Task: estimate the GGA-PBE result for ScCu4In3O8 (C2/m) (+0.8% biaxial strain in the (001) plane).
Answer: longest Sc–neighbour distance in the first coordination sphere 2.158 Å and lattice strain perpendicular to the (001) planes -0.854 %

Q: What does GGA-PBE give for Tl2AuNiSn2 (Pna21)?
A: The E_form is -0.01 eV per atom.

Q: What does PET-OMat-S (machine-learned potential) give for GaAl2Sb3 (P3m1) (at 4 GPa) (remark: without LO-TO splitting)?
A: The highest phonon wavenumber at q = 0 (without LO–TO splitting) is 342 cm⁻¹.

Task: estimate the r²SCAN result for V2MoS6 (P42/mnm) (at 5 GPa).
Answer: volume 17.1 Å³/atom

Q: What does SevenNet-0 (machine-learned potential) give for MgSiN2 (R3m) (biaxial ε_∥ = -1.5%, (0001) plane)?
A: The volume is 10.9 Å³/atom.

Q: What does PET-OMat-S (machine-learned potential) give for MnFePd3Co3 (P2/m) (biaxial ε_∥ = +1.5%, (010) plane)?
A: The volume is 13.3 Å³/atom.

Q: What does GGA-PBE give for EuPd2Ge2 (P4/nmm) (at 8 GPa) (remark: doubtful)?
A: The density of states N(E) averaged over approximately E_F ± 0.2 eV is 1.005 states/eV per atom and the spin polarisation in the vicinity of the Fermi level is 54.82 %.

Task: estimate the PET-OMAD-S (machine-learned potential) result for SnSi5C2Ge4 (Pm) (-1.5% biaxial strain in the (001) plane).
Answer: volume 17.2 Å³/atom

Task: estimate the r²SCAN result for PtPdSi (P42/mmc) (remark: doubtful: it includes the strain energy of another functional's geometry).
Answer: energy relative to the ordered F-43m structure 4.635 meV atom⁻¹

Q: What does MACE-MPA-0 (machine-learned potential) give for AuAsS (Pnma) (remark: doubtful: it relaxed to a cell whose proportions differ from the given one's by over 8%)?
A: The E_form is 0.02 eV per atom.

Task: estimate the GGA-PBEsol result for Hf3AlC2 MAX phase (P63/mmc).
Answer: volume 15.0 Å³/atom

Q: What does DFT-LDA give for Cr2OSe (P-4m2) (spins alternating (100) planes) (remark: doubtful)?
A: The density of states N(E) averaged over approximately E_F ± 0.4 eV is 0.623 states/eV per atom.